DFT results

crystal & symmetry & case & method & remark & result \\
\hline
H-covered Ge(110) with one adatom bound to each topmost Ge & - & etch step (*Ge)(*GeH)2Ge• + BCl3(g) → (*Ge)(*GeH)2GeCl + BCl2(g) (the dangling bond taking Cl from BCl3), periodic slab with a lateral area of 1.36 nm² & transition-state theory on HSE06-D3(BJ)//r2SCAN+rVV10 & this method missed its lab check on barriers; semilocal DFT tends to lower or remove radicals' barriers; the products lie above the transition state & log base 10 of the number of barrier crossings per second per open site from the gas at 25 °C and 1 Torr -14.1; log base 10 of the number of barrier crossings per second per open site from the gas at 250 °C and 1 Torr -7.0; log base 10 of the number of barrier crossings per second per open site from the gas at 600 °C and 1 Torr -3.0; log₁₀ of the surface reaction rate constant k (s⁻¹) from the adsorbed state at 25 °C -9.8; log₁₀ of the surface reaction rate constant k (s⁻¹) from the adsorbed state at 250 °C -0.1; log₁₀ of the surface reaction rate constant k (s⁻¹) from the adsorbed state at 600 °C 5.1 \\
gas-phase ion-pair formation e⁻ + SiCl2(NMe2) → SiCl2⁻ + NMe2⁺ (rearranged) + e⁻ & - & - & r2SCAN-D4//ωB97X-D3(BJ) & not checked against measurements & thermochemical threshold Eth(0 K) 6.98 eV \\
hafnon (hafnium silicate) & - & complex formed by hafnium-site titanium and a silicon-on-hafnium antisite defect (Ti_Hf–Si_Hf), charge 0, atom: O with 2 Si at 1.65 to 1.72 Å and 1 Ti at 2.69 Å, 1.7 Å from the defect & r2SCAN & - & ground-state partial charge on oxygen from Bader analysis -1.59 e; defect-induced change in the Bader charge on oxygen -0.11 e \\
BaF₂ surface with (111) orientation & - & reaction Ba* + 2 F* + pyridine(g) → Ba vacancy + BaF2(py)(g) (py = pyridine) at a top Ba atom (originally bonded to 7 F), lateral cell area of 1.48 nm² & RPBE//r2SCAN+rVV10 & not checked against measurements & net reaction energy per atom removed 3.77 eV \\
CF₄ on hydroxylated rutile SnO₂(110) (4.7 terminal OH, 4.7 bridging OH per nm²) & - & non-dissociative adsorption, θ = 0.78 nm⁻² & r2SCAN+rVV10 & - & Q_Bader(adsorbate), net -0.02 e; ΔE_vac on adsorption 0.00 eV \\
silicon (100) (clean p(2×2) buckled-dimer starting surface, added fluorine coverage 13.5 nm⁻²) & - & one impact of a neutral 25 eV Kr atom, incidence along the surface normal, impact parameter 0.72 Å with respect to F at height 1.0 Å and 1.81 Å with respect to Si at depth 0.2 Å, surface temperature 0 K, depth counted downward from the top host atom & r2SCAN molecular dynamics & one trajectory, not a mean & distance from the projectile to the nearest atom at 55.9 fs 2.28 angstrom; distance from the projectile to the nearest atom at 76.8 fs 2.35 angstrom; distance from the projectile to the nearest atom at 235.9 fs 2.55 angstrom; distance from the projectile to the nearest atom at 337 fs 2.89 angstrom; distance from the projectile to the nearest atom at 421 fs 2.99 angstrom; distance from the projectile to the nearest atom at 541 fs 3.68 angstrom \\
the reaction Hf(cyclo[C(CH2)CHCHCHCH])(MeCp)* → Hf(MeCp)* + cyclo[C(CH2)CHCHCHCH]* on Hf/N-terminated HfN(100) & - & - & harmonic transition-state theory on RPBE//rev-vdW-DF2 & an adsorbate's ring lies on the surface, and has nearly left its metal; the barrier may be far too high, as the path may not begin at the reactant's lowest pose; DFT didn't follow the whole path & log10 of the rate constant of the forward reaction in s⁻¹ at 200 °C -0.2; log10 of the rate constant of the forward reaction in s⁻¹ at 300 °C 2.1; log10 of the rate constant of the forward reaction in s⁻¹ at 400 °C 3.7 \\
silanol-terminated SiO₂(101) in the α-cristobalite structure, αOH = 4.9 OH/nm² (single silanols only) & - & reaction O-SiMe2(NMe2)* + O3 → O-SiMe(NMe2)(OOOMe)* (oxidant's insertion; following O-H* + SiMe2(NMe2)2 → O-SiMe2(NMe2)* + HNMe2; the grafted Si is bonded to one O of the surface), 1.63 nm² slab cell & r2SCAN+rVV10 & - & formed Si-O bond length in the final state (FS) 1.66 angstrom; formed C-O bond length in the final state (FS) 1.43 angstrom \\
Al-site In near the a-Al₂O₃/a-In₃GaZn₂O₈ interface & - & 1.0 Å into the amorphous Al2O3 from interface 2, at a site bonded to 5 O, Fermi level at the VBM of amorphous In3GaZn2O8, against tetragonal In and fcc Al & HISS & one site in one model; a hybrid's energy for a metal is a doubtful reference; not checked against measurements & ΔHf (q = 0) 3.31 eV \\
(0001)-oriented wurtzite AlN between shorted (111)-oriented platinum electrodes & - & 8 cation planes thick, fcc Pt strained to fit the film, abrupt single-domain model, with 1/3 N removed and 1/3 O added for each outermost cation at its top interface, polarized away from the top interface & r2SCAN+rVV10 & not checked against measurements; an electrode reconstructed; an electrode reconstructed in the reference capacitor & n-type Schottky barrier shift at the top interface with respect to the stoichiometric case -0.10 eV \\
MgO (magnesium oxide) & - & complex formed by magnesium-site titanium and magnesium-site boron (Ti_Mg–B_Mg), charge -1, spin 1, about Cs symmetry, nucleus: Ti with 6 O at 2.08 to 2.28 Å and 1 B at 2.17 Å, part of the defect and with the most spin & HSE06 & not checked against measurements & CQ(⁴⁷Ti) -37.5 MHz; electric field gradient asymmetry parameter 0.52 \\
4H-silicon carbide & - & complex formed by silicon-site scandium and silicon-site magnesium (Sc_Si–Mg_Si), energetically preferred configuration in each charge state & HSE06 & the spin is unsure; not checked against measurements & lowest eigenvalue of the elastic dipole tensor in charge state -1, with the Fermi level at the VBM (positive for lattice expansion) 19.6 eV; median eigenvalue of Pij for q = -1 and EF = Ev (positive = lattice expansion) 23.3 eV; P1 in the -1 charge state for EF = Ev (elastic dipole principal values ordered P1 ≥ P2 ≥ P3, positive for dilatation of the crystal) 29.8 eV \\
NiSi₂ (nickel disilicide) & Fm3̄m & silicon-site sodium (Na_Si) & optB86b-vdW on r2SCAN geometries & not checked against measurements & solution energy of Na relative to bulk Na and bulk Si 1.03 eV \\
amorphous Ga-Zn oxide (Ga:Zn = 5:1) & - & Ga atom (bonded to 4 O; 3.53 Å from the defect) at interstitial H (charge +1; as a hydroxyl; nearest metals Ga at 2.5 Å, Ga at 2.6 Å, Ga at 3.1 Å, Ga at 3.4 Å and Ga at 3.5 Å) & r2SCAN & such values missed their lab check; a learned potential made the glass & ⁷¹Ga quadrupolar coupling constant C_Q -17.3 MHz; quadrupolar asymmetry parameter ηQ 0.61 \\
amorphous indium gallium oxide with an atomic In:Ga ratio of 1:2 & - & O atom (bonded to 1 In and 2 Ga; 3.25 Å from the defect) at an O vacancy holding one H (charge +1; as H on metal; the missing O was bonded to 3 In and 1 Ga; nearest metals Ga at 1.9 Å, In at 2.1 Å, In at 2.3 Å, In at 2.7 Å and In at 3.6 Å) & HSE06 on r2SCAN geometries & such values missed their lab check; a learned potential made the glass & nuclear quadrupole coupling constant C_Q of ¹⁷O 4.65 MHz \\
NiSi (nickel monosilicide) & Pnma & isolated 1.28 nm thick (100) slab, 20 atomic planes, both surfaces ending in Si 0.87 Å above the adjacent Ni plane as cut, ordered H overlayer adsorbed on the upper surface at a coverage of 5.4 atoms nm⁻² & PBEsol on rescaled r2SCAN geometries & not checked against measurements & E_ads per H atom (vs. ½ H₂, negative = exothermic, ZPE excluded) -0.67 eV \\
H migration along the coincidence-lattice interface of Cu(111) with Si-terminated 3C-SiC(111) & - & 13:9 surface unit cells, twist angle 13.9°, in-plane strain in SiC of -1.4% and -1.4% & RPBE & the same calculation in r2SCAN missed its lab check; an idealized interface & energy barrier for interstitial hydrogen migration parallel to [1̄01] 0.34 eV; energy barrier for interstitial hydrogen migration parallel to [12̄1] 0.34 eV \\
Al replacing Ga near the interface between an Al₂O₃ overlayer and GaN(0001) & - & GaN side of interface 1, the Ga-face (0001) of GaN facing Al₂O₃, 3.5 Å in, 4 N neighbours & r2SCAN & one site in one model; shallow levels aren't counted & stable charge state q for EF anywhere in the GaN band gap 0.00 e \\
Fe (iron) & Im3̄m & interstitial chlorine (Clᵢ), ferromagnetic, p(Cl₂) = 1 bar, assuming no compound formation & PBEsol on rescaled RPBE geometries & not checked against measurements; the small cell strains the interstitial, raising its energy & log10 of the chlorine solubility (atoms per host atom) at 100 °C -67.4; log10 of the chlorine solubility (atoms per host atom) at 400 °C -39.2; log10 of the chlorine solubility (atoms per host atom) at 800 °C -26.0 \\
grain-boundary diffusion of Mg in the Σ9 (114)[11̄0] symmetric tilt boundary of bcc Mo & - & - & r2SCAN & this method missed its lab check; may depend on the cell's width & Em(Mg_i) along [11̄0], interstitial or interstitialcy 1.49 eV \\
(2×2)-O/Ru(0001) (0.25 ML, hcp hollow) & - & O atom (bonded to C and Si) of intact adsorbed (3-aminopropyl)triethoxysilane, surface concentration Γ = 0.57 nm⁻² & RPBE ΔSCF on r2SCAN+rVV10 geometries & its lab check passed, but had no case like this; the hole is probably overscreened in this small cell & binding energy of the O 1s photoemission line (zero at the Fermi level, calibrated using one measured line) 532.72 eV \\
MgZn₃Se₄ & P4̄3m & zinc-site arsenic (As_Zn), ordered alloy, under the most favorable growth conditions for the defect, Δμ_As = -0.01 eV and Δμ_Zn = -1.48 eV relative to the elemental phases & r2SCAN with HSE06 band edges & the defect may not keep this charge in a larger cell; an unsure finite-size correction; not checked against measurements & E_form at the VBM (q = +3) 0.18 eV \\
amorphous InGaZnO4 (cooled at 3 K/ps) & - & O atom (of a hydroxyl; neighbours Ga at 1.88 Å (which has 4 O), Zn at 2.09 Å (4 O), Zn at 2.39 Å (4 O); H at 0.974 Å; 0.97 Å from the defect) at interstitial H (charge +1; as a hydroxyl; nearest metals Zn at 2.6 Å, Ga at 2.6 Å, Zn at 2.7 Å, In at 2.8 Å and In at 3.2 Å), 1 eV broadening, energy scale calibrated to ZnO's measured peak & r2SCAN with a full core hole & not checked against measurements; a learned potential made the glass; includes a lasting rearrangement of the glass & σ_peak (O K-edge absorption, 1st of 2 peaks) 1.31 Mb; O K-edge XAS peak cross-section (peak 2 of 2) 0.85 Mb \\
GaP (gallium phosphide) & - & phosphorus-site germanium (Ge_P), charge 0, spin 1/2, about C1 symmetry, nucleus: P with 4 Ga at 2.35 to 2.37 Å, 3.91 Å from the atom with the most spin & r2SCAN on HSE06 geometries & sensitive to the k-mesh & Voronoi spin population of the atom 0.045 electrons \\
SiH₃SiH₂SiH₂ on the Si-terminated (112) surface of tetragonal MoSi₂ bearing 2.4 (CH₃)₃CN species per nm² & - & simulation cell of 1.65 nm² in the surface plane & rev-vdW-DF2 & this method missed its lab check on clean surfaces; the clean surface's cell may differ in width & adsorption energy difference from the bare surface (positive if weaker) 0.58 eV \\
bare Co(0001) & - & surface Co atom (bonded to 9 Co, and to 2 C of the adsorbate; 0.1 Å above the adsorbate-free surface's top heavy atom) beside intact adsorbed CoCp2, coverage 1.19 per nm² & r2SCAN on r2SCAN+rVV10 geometries & partly dissociated, with a bond stretched by over 18%; at best metastable, as a reacted form is lower & initial-state Bader charge of Co (no core hole) 0.14 e; atoms-in-molecules (AIM) charge on Co with the core vacancy present and its charge counted 0.02 e; Co atomic spin moment (ground state) 1.84 μB; spin moment on the cobalt atom in the core-hole final state 0.48 μB \\
amorphous In-Ga-Zn oxide (In:Ga:Zn = 4:1:1) & - & In atom (bonded to 6 O; 3.22 Å from the defect) at an O vacancy holding two H (charge +2; as one H on metal and a hydroxyl; the missing O was bonded to 3 In and 1 Zn; nearest metals In at 2.1 Å, In at 2.3 Å, Zn at 2.3 Å, In at 2.6 Å and Ga at 3.3 Å) & HSE06 on r2SCAN geometries & such values missed their lab check, which had only other elements; a learned potential made the glass; the sign means little, as η is near 1 & ¹¹⁵In quadrupolar coupling constant C_Q -253 MHz \\
hexagonal lanthana & - & complex formed by oxygen-site nitrogen and lanthanum-site aluminum (N_O–Al_La), charge +2, at a 4-fold site of O, C1 symmetry, atom: the defect's Al, with 3 O and 1 N as neighbours & r2SCAN & - & on-site IFC along the stiffest principal axis (rest of the lattice fixed) 29.5 eV/Å²; on-site IFC (intermediate axis, other atoms fixed) 22.4 eV/Å²; lowest eigenvalue of the single-atom Hessian (all other atoms frozen) 19.3 eV/Å² \\
B_W in a-Ta₄₀W₃₅Si₂₅ & - & unweighted average over sites & PBEsol on r2SCAN geometries & not checked against measurements; a learned potential made the glass; only 2 sites gave a value & E_sub (vs. bulk B and bulk W) 0.41 eV \\
HNMe2 adsorbed on hydroxylated tetragonal SrTiO3(001), SrO-ended, with 3.3 OH that bridge two Sr and 3.3 lattice OH per nm² & - & non-dissociative adsorption, θ = 0.83 nm⁻² & r2SCAN+rVV10 & not checked against measurements; the real surface's reconstruction is left out; the surface is metastable, as it has a lower form & E_ads (negative for stable adsorption) -0.90 eV \\
rearranged amorphous Si₃N₄ with NH₂ and NH groups & - & one impact of a neutral 35 eV Ar atom, normal incidence, impact line 1.12 Å from a N atom 4.2 Å below the top and 0.41 Å from a Si atom 5.2 Å below the top, slab at 0 K, at peak force on the projectile & r2SCAN+rVV10 on r2SCAN geometries & not checked against measurements; one trajectory, not a mean; a learned potential made the glass & potential energy relative to the slab at rest and the projectile at infinity 14.26 eV \\
bare Rh(100) following chlorine adsorption, 10.5 × 10¹⁴ cm⁻² Cl added & - & removal of one surface atom as RhCl3(g), lateral cell area of 1.15 nm² & RPBE//r2SCAN+rVV10 & not checked against measurements; an upper bound; its electronic state is in doubt; r2SCAN+rVV10's magnetism here may be an artefact & E_removal (easiest site found, any ligands from the surface) 0.47 eV \\